According to HSE06 with spin–orbit coupling, holes in the valence band of Sr<sub>2</sub>Ca(BO<sub>3</sub>)<sub>2</sub> in C2/m has a maximum power factor divided by relaxation time at room temperature of 10 ×10¹⁰ W/(m K² s), a maximum power factor divided by relaxation time at 600 K of 22 ×10¹⁰ W/(m K² s) and a maximum power factor divided by relaxation time at 900 K of 30 ×10¹⁰ W/(m K² s).
At the r2SCAN with spin–orbit coupling level, electrons in Ag2MgSnS4 in P-42m (remark: The undoped crystal's own electrons and holes change the coefficient by 10 μV/K or more up to 10¹⁸ per cm³ at 900 K, and the second set's often at heavier doping and lower temperature too. Those values hang on the gap, and on giving electrons and holes the same relaxation time. r2SCAN usually makes a gap too narrow. HSE06 gives these bands a gap of 1.58 eV) shows a maximum power factor divided by relaxation time at room temperature of 3.2 ×10¹⁰ W/(m K² s), a maximum power factor divided by relaxation time at 600 K of 10 ×10¹⁰ W/(m K² s) and a maximum power factor divided by relaxation time at 900 K of 19 ×10¹⁰ W/(m K² s).